DFT results

- SnIr₄Y₅ [P4/mmm, No. 123]: r2SCAN meta-GGA energy of formation -0.8 eV/atom